- Sc$_{6}$InAlN$_{8}$ in P$\bar{4}$2m, neutral Sc vacancy defect (VSc) (site 2 of 3), calculated in a cell of 32 atoms: PBEsol (remark: doubtful) largest spin moment on one atom 0.017 μB
- MgZn$_{6}$Ga$_{2}$ in Immm, neutral Ga vacancy defect (VGa), 27-atom supercell, referenced to the pure elements: HSE06 (remark: doubtful: it includes the strain energy of another functional's geometry) formation energy -0.12 eV
- Ru2PtGa3, (010) film, about 13 Å thick ({110} on the underlying cubic axes): rMS-RPBEl (remark: doubtful) density of states within about 0.2 eV of the Fermi level 0.422 states/eV per atom
- Zr$_{3}$TaS$_{8}$ in R$\bar{3}$m, Bi on the Ta site (BiTa), 1 of 4 replaced: LDA (remark: doubtful: it includes the strain energy of another functional's geometry) substitution energy 2.60 eV
- CaPdCd in Pnma: HSE06 (remark: doubtful: it includes the strain energy of another functional's geometry) formation energy -0.68 eV per atom
- Ba$_{4}$Si$_{3}$Ge$_{9}$ in Cm: r2SCAN density of states within about 0.4 eV of the Fermi level 0.366 states/eV per atom
- Be$_{3}$CdZn$_{2}$Te$_{6}$ in P3m1, Br on the Te site (BrTe) (site 2 of 6), 1 of 24 replaced: r2SCAN+rVV10 (remark: doubtful: the moment doesn't fit the electron count, so bands are partly filled on this k-mesh) net spin moment of the cell 0.557 μB, largest spin moment on one atom 0.041 μB
- Y$_{3}$PdIn$_{5}$ in P31m, neutral Y on the In site (YIn) (9-fold site), 27-atom supercell, referenced to the pure elements: PBEsol formation energy 2.53 eV
- Cd$_{4}$MnS$_{4}$Se (100) in I$\bar{4}$, 13.8 Å thick: HSE06 electron affinity 4.46 eV
- L12 PtCu$_{3}$, Sc on the Pt site (ScPt), 1 of 8 replaced: r2SCAN lattice constant a 3.698 Å, mean distance from the doped site to its 12 nearest neighbours 2.647 Å, change in volume per atom 1.183 %
- Ga$_{2}$AlAs$_{2}$Sb in Pm, neutral As vacancy defect (VAs) (site 2 of 4), 24-atom supercell, referenced to the pure elements: WC (remark: doubtful: it includes the strain energy of another functional's geometry) formation energy 3.39 eV
- Cs$_{2}$WO$_{2}$F$_{4}$ (010) in C2/m, 12.3 Å thick: HSE06 theoretical band gap 4.17 eV
- In$_{3}$Se$_{2}$S$_{2}$ in Imma: PBEsol formation energy -0.49 eV per atom
- Fe$_{3}$Pt$_{4}$Ni$_{2}$ in C2/m: r2SCAN+rVV10 theoretical band gap 0.00 eV
- Hg$_{2}$TeO$_{4}$ in P2/c: r2SCAN+D3(BJ) (remark: doubtful) hole mass (harmonic mean over directions) 0.742 m_e
- Zr$_{3}$AlC$_{2}$ MAX phase, Sn on the Zr site (SnZr) (6-fold site), 1 of 18 replaced: r2SCAN+SOC density of states within about 0.4 eV of the Fermi level 0.277 states/eV per atom
- Mn5Si3-type Zr5Si3 in P63/mcm: r2SCAN+rVV10 density of states within about 0.4 eV of the Fermi level 0.479 states/eV per atom
- NbWSiC$_{3}$ in P3m1, neutral W vacancy defect (VW), calculated in a cell of 24 atoms: r2SCAN mean outward shift of the defect site's first shell of neighbours 0.026 Å, largest shift of a host atom 0.175 Å
- ScCo$_{4}$Zn in F$\bar{4}$3m, neutral Co on the Zn site (CoZn), calculated in a cell of 24 atoms: r2SCAN mean outward shift of the defect site's first shell of neighbours -0.013 Å, largest shift of a host atom 0.034 Å
- GaNbO$_{4}$ (gallium niobate) in I4$_{1}$md: B1WC theoretical widest gap near the Fermi level 3.330 eV, theoretical gap between filled and empty levels 3.330 eV
- cubic Laves phase TaCo$_{2}$, Ti on the Co site (TiCo), 1 of 16 replaced: r2SCAN density of states within about 0.4 eV of the Fermi level 1.026 states/eV per atom, spin polarisation near the Fermi level 0.28 %, net spin moment of the cell 23.27 μB, largest spin moment on one atom 1.516 μB
- TaMo$_{3}$Se$_{6}$Te$_{2}$ in P3m1, Bi on the Se site (BiSe) (site 1 of 6), 1 of 18 replaced: HSEsol (remark: doubtful: the run may have ended in a false, metastable or unconverged electronic or spin state) net spin moment of the cell 0.922 μB, largest spin moment on one atom 0.128 μB
- Y$_{2}$TeS (11$\bar{2}$0) in R3m, 9.9 Å thick: WC density of states within about 0.2 eV of the Fermi level 0.714 states/eV per atom
- Li2BaSiSSe3 in Cm, Cl substituting for Se (site 1 of 2), 1 in 12: AM05 net spin moment of the cell 0.998 μB, largest spin moment on one atom 0.246 μB